formula, symmetry, method, calculated direct band gap [eV]
NaCaP, "P4/nmm, tetragonal", r²SCAN0, 3.088